formula; symmetry; functional; states at the Fermi level [per eV per atom]
Ca4PtAg2; R-3m; r²SCAN; 0.54